Calculated properties

Task: estimate the DFT (r2SCAN) result for Cd2Ti4SiC (P2/c) (2 + 2 superlattice).
Answer: ρ_calc 5.570 g cm⁻³, mean nearest-neighbor separation 2.357 Å, unit-cell edge length a 7.560 Å, cell length b 6.845 Å, c-axis lattice parameter 5.509 Å and interaxial angle β in the conventional cell 107.3 °

Q: What does DFT-PBEsol give for SnPbSb2O4ICl (Amm2) (1 + 1 superlattice) (remark: doubtful: it relaxed to a cell whose proportions differ from the given one's by over 8%)?
A: The polycrystalline transverse sound velocity is 1.856 km/s and the θ_D^el is 226.6 K.

Q: What does RPA@r²SCAN give for Ti2ON (P4/mmm)?
A: The E_form is -2.15 eV per atom.

Q: What does PBEsol+DMFT give for L10 TiAl?
A: The largest screened d-shell local moment in the paramagnetic phase is 0.309 μ_B, the max. instantaneous d moment is 1.660 μ_B and the quasiparticle mass renormalization is 1.313.

Task: estimate the PET-MAD-S 1.6+D3(BJ) (machine-learned potential) result for FrCsPtH₂ (francium cesium platinum hydride) (I4mm, no. 107) (1/1 SL).
Answer: mean atomic volume 26.6 Å3/atom

Task: estimate the DFT (r2SCAN) result for La₄Au₃Ga intermetallic (Pmm2, no. 25).
Answer: calculated energy gap 0.00 eV

Q: What does hybrid DFT (HSE06) give for UCuP₂ (uranium copper phosphide) (P4/nmm, no. 129)?
A: The DOS within ~0.4 eV of E_F is 0.337 states/eV per atom, the spin polarization near the Fermi level is 41.00 % and the largest atomic spin magnetic moment is 1.889 μ_B.

Q: What does WC give for ordered Zr₀.₅Ti₀.₅Te (P6̄m2, no. 187) (1/1 SL)?
A: The E_form is -0.86 eV per atom.